Simulation summary

* ZrTiS₆, two-dimensional (2D) nanosheet: r2SCAN+D3(BJ)-ATM hole mass (harmonic mean over directions) 0.497 m_e, energy of mixing from TiS3 and ZrS3 as such sheets 17.25 meV/atom
* Sn₂SSe₃ [C2/m, no. 12], two-dimensional (2D) nanosheet, N = 2 layers: PBE+D3(BJ) hole mass (harmonic mean over directions) 0.369 m_e
* Ge₂BiSbS₅ [Cm, no. 8]: mBJ hole mass (harmonic mean over directions) 0.544 m_e
* HfTiBr₆Cl₂ [P2, no. 3]: PBE+D3(BJ) (remark: doubtful) hole mass (harmonic mean over directions) 1.299 m_e
* NaLi3I4 [Pm-3m]: PBEsol (remark: doubtful) hole mass (harmonic mean over directions) 0.668 m_e
* MgCu2TiO4 [C2/m]: PBE (remark: doubtful) hole mass (harmonic mean over directions) 1.163 m_e
* SnGeSi₂O₈ [P1, no. 1]: RPBE+D3 hole mass (harmonic mean over directions) 3.193 m_e, energy of mixing from GeSiO4 and SnSiO4 in the C2 structure -5.492 meV/atom
* CdNi₂Br₆ [C2/m, no. 12]: rev-vdW-DF2 hole mass (harmonic mean over directions) 1.337 m_e, largest spin moment on one atom 1.351 μB
* Sr₂HfZrO₆ [C2/m, no. 12]: PBE (remark: doubtful) hole mass (harmonic mean over directions) 2.250 m_e
* Bi₂Te₃ [R-3m, no. 166], two-dimensional (2D) nanosheet, 1 ML: PBE+D3(BJ) hole mass (harmonic mean over directions) 0.580 m_e
* Na₂AlGaF₈ [Amm2, no. 38]: r2SCAN (remark: doubtful) hole mass (harmonic mean over directions) 3.001 m_e
* Sn₃PtSe₈ [C2/m, no. 12]: LDA hole mass (harmonic mean over directions) 0.282 m_e
* LiSrAl₃P₄ [P-43m, no. 215]: PBEsol hole mass (harmonic mean over directions) 1.232 m_e
* 3R-WS₂ [R3m, no. 160], two-dimensional (2D) nanosheet, N = 3 layers: vdW-DF hole mass (harmonic mean over directions) 0.867 m_e
* Sn₆Ge₂SSe₅Te₂ [Pm, no. 6]: rev-vdW-DF2 hole mass (harmonic mean over directions) 0.321 m_e, energy of mixing from Ge8SSe5Te2 and Sn8SSe5Te2 in the Pm structure 15.02 meV/atom
* AlInGa₂Zn₂O₈ [Pm, no. 6]: PBE (remark: doubtful) hole mass (harmonic mean over directions) 1.188 m_e